First-principles data

Task: estimate the GW (G0W0@r²SCAN) result for a neutral Ca vacancy in Ca2CdI6 (space group P-31m) (27-atom cell).
Answer: calculated largest energy gap near the Fermi level 1.914 eV and calculated highest occupied to lowest unoccupied eigenvalue gap 1.649 eV